formula; case; method; remark; C_Q(¹⁷O) [MHz]; EFG asymmetry parameter η
melt-quenched amorphous InGaZnO4 (quench rate 270 K/ps); "O atom (bonded to 3 In and 1 Ga; 3.34 Å from the defect) at an O vacancy holding one H (charge +1; as H on metal; the missing O was bonded to 2 In and 1 Ga; nearest metals Ga at 1.9 Å, In at 2.3 Å, In at 2.6 Å, Zn at 2.8 Å and In at 3.1 Å)"; r2SCAN; "such values missed their lab check; a learned potential made the glass"; 1.88; 0.55